DFT results

Al₂ZnMgBa in Imm2, no. 44 was studied in r2SCAN meta-GGA, where its abs(CQ) for Mg equals 3.50 MHz, its Mg NQR frequency ν_NQR (highest line) equals 0.957 MHz, its zz component of the Zn electric-field-gradient tensor in its principal axis system equals 2.03 ×10²¹ V/m², its zinc electric field gradient (EFG) asymmetry parameter equals 0.29, its abs(CQ) for Zn equals 5.99 MHz and its Zn NQR frequency ν_NQR (highest line) equals 1.77 MHz.

CuTa2O6 in Imm2 was studied in r2SCAN+U, where its abs(CQ) for Ta equals 1287 MHz and its Ta NQR frequency ν_NQR (highest line) equals 274 MHz.